First-principles data

At the DD-RSH-CAM, with the vacuum from r²SCAN+rVV10 level, the (001) surface of β-BiAsO4 shows an ionization energy (IE) calculated with the DD-RSH-CAM hybrid functional of 8.87 eV and an E_vac − E_CBM (DD-RSH-CAM) of 3.65 eV.
At the DD-RSH-CAM, with the vacuum from r²SCAN level, the (110) surface of TlAlO2 in Ima2 shows an ionization energy (IE) calculated with the DD-RSH-CAM hybrid functional of 6.25 eV and an E_vac − E_CBM (DD-RSH-CAM) of 1.81 eV.
At the DD-RSH-CAM, with the vacuum from r²SCAN+rVV10 level, the (010) surface of Be4GaAsTe4 in Imm2 shows an ionization energy (IE) calculated with the DD-RSH-CAM hybrid functional of 5.57 eV and an E_vac − E_CBM (DD-RSH-CAM) of 2.99 eV.
According to DD-RSH-CAM, with the vacuum from r²SCAN+rVV10, the (0001) surface of K3Au3As2 in R-3m has an ionization energy (IE) calculated with the DD-RSH-CAM hybrid functional of 3.05 eV and an E_vac − E_CBM (DD-RSH-CAM) of 1.28 eV.
At the DD-RSH-CAM, with the vacuum from r²SCAN+rVV10 level, the (0001) surface of Hg2CdCl6 in P-31m shows an ionization energy (IE) calculated with the DD-RSH-CAM hybrid functional of 9.39 eV and an E_vac − E_CBM (DD-RSH-CAM) of 4.45 eV.
According to DD-RSH-CAM, with the vacuum from r²SCAN+rVV10, the (0001) surface of BN in P-6m2 has an ionization energy (IE) calculated with the DD-RSH-CAM hybrid functional of 7.24 eV and an E_vac − E_CBM (DD-RSH-CAM) of 0.32 eV. As measured, BN (cubic, F-43m) has an electron affinity of -0.3 eV.